Computed values

[DFT-LDA] Ni2Al (P-3m1), +2% biaxial (11-20) strain at constant perpendicular cell length: mean distance to the closest neighbouring atom = 2.398 Å, shortest Ni nearest-neighbour distance = 2.360 Å, longest Ni bond length in the first coordination shell = 2.984 Å
[PBE+D3(BJ)] Mo3TaS8 (P-6m2), in the unit cell of Mo3VS8: mean distance to the closest neighbouring atom = 2.407 Å, avg. NN distance at the Ta site (6 neighbors) = 2.435 Å